At the r²SCAN level, CaPaF6 (Fm-3m) shows an E_form of -4.13 eV per atom.
According to r2SCAN+rVV10, AgSCl5 (Imma) has an E_form of -0.36 eV per atom.
According to r2SCAN+rVV10, La4CuSe3 (P2/c) has an E_form of -1.69 eV per atom.
According to r²SCAN, KEuMo2O8 (P-1) has an E_form of -2.49 eV per atom.
According to r²SCAN, NpPu2F8 (C2/m) has an E_form of -4.04 eV per atom.
According to r²SCAN, Y5Pd4Ge6 (Immm) has an E_form of -1.00 eV per atom.
At the r²SCAN level, Zr2MoAg (P4/mmm) shows an E_form of -0.08 eV per atom.
At the r2SCAN+rVV10 level, SnSbTe2 (P4/mmm) shows an E_form of -0.10 eV per atom.
At the r²SCAN level, La2RhPd3Sn4 (P-4m2) shows an E_form of -0.84 eV per atom.
At the r²SCAN level, Ca5LaN4 (C2/m) shows an E_form of -0.97 eV per atom.
According to r²SCAN, Ba3Lu2IrO9 (P-3m1) has an E_form of -2.83 eV per atom.
At the r2SCAN+U level, Tl2CuPdF6 (I4/mmm) shows an E_form of -1.80 eV per atom.
At the r2SCAN+rVV10 level, Li2SnCl6 (P-31m) shows an E_form of -1.65 eV per atom.
At the r²SCAN level, SrPd2Al (P6_3/mmc) shows an E_form of -0.77 eV per atom.
At the r2SCAN+rVV10 level, K2MgU2Te6 (C2/m) shows an E_form of -1.10 eV per atom.
At the r²SCAN level, Sc4Nb2Al3C3 (C2/c) shows an E_form of -0.61 eV per atom.